Calculated properties

PbZrO3 (PZO) (Amm2); r2SCAN+rVV10; crystallographic density D_x 7.92 g/cm^3; ΔE vs. competing phases 37 meV/atom; cohesive energy of the solid 6.28 eV atom⁻¹ [lab value: PbZrO3 (Pbam): density = 8.3 g/cm³]
In2 Pd8 S1 (P4/mmm); r2SCAN meta-GGA; crystallographic density D_x 10.62 g/cm^3; ΔE vs. competing phases 5 meV/atom; cohesive energy of the solid 4.14 eV atom⁻¹; density of states at the Fermi level 0.31 per eV per atom
Mg4 S1 Te3 (Pmm2); r2SCAN+rVV10; crystallographic density D_x 3.51 g/cm^3; ΔE vs. competing phases 44 meV/atom; cohesive energy of the solid 3.38 eV atom⁻¹
Ba1 In9 Ni2 (P6/mmm); r2SCAN+rVV10; crystallographic density D_x 7.55 g/cm^3; ΔE vs. competing phases 47 meV/atom; cohesive energy of the solid 3.26 eV atom⁻¹; density of states at the Fermi level 0.41 per eV per atom